oxygen interstitial (O_i) in the vicinity of the SiO2–4H-SiC(11-20) interface, 1.7 Å into the 4H-SiC from interface 2, bonded to 3 Si at charge +2, bonded to 1 C + 1 Si at charge -2 by TASK (remark: one site in one model; includes a wider rearrangement of the stack; the same calculation in HSE06 missed its lab check) => E(0/-2) − EV in terms of the 4H-SiC valence band edge 2.64 eV